formula & symmetry & system & functional & density of states within about 0.4 eV of the Fermi level [states/eV per atom] \\
\hline
MoP & P3m1, no. 156 & Nb incorporated on the Mo sublattice, under +1.2% of biaxial strain in the (0001) plane, 1 in 18 & DFT-PBEsol & 0.424 \\